Simulation summary

TPSS predicts that CoIr2Ru (space group C2/m) (under biaxial strain of +1.6% in the (001) plane) has a net moment of 0.38 μB/atom.
RPBE gives WHfO4 (space group P4/mmm) (under biaxial strain of +1% in the (110) plane) a volume of 10.8 Å³/atom.
MACE-MPA-0 (machine-learned potential) gives ordered Sn0.5Si0.5Se2 (space group F-43m) a lowest optical phonon at the zone centre (negative if imaginary) of -101.4 cm⁻¹.
PET-OMat-S (machine-learned potential) predicts that Cd3HgS3Se (space group P3m1) has a volume of 27.3 Å³/atom.
SevenNet-l3i5+D3(BJ) (machine-learned potential) gives TiZrSr2O6 (space group Amm2) an energy of formation of -3.24 eV/atom.
DFT (r2SCAN) gives ZrMgO3 (space group Pm-3m) a mean electron mass of 0.30 m_e.
DFT (PBEsol) predicts that ordered Hg0.5Zn0.5S (space group P63mc) (strained +4.5% in shear between [1-100] and [0001]) has a mean electron mass of 0.06 m_e.
optB86b-vdW gives Ir6WNb (space group P-6m2) a density of states within about 0.2 eV of the Fermi level of 0.453 states/eV per atom.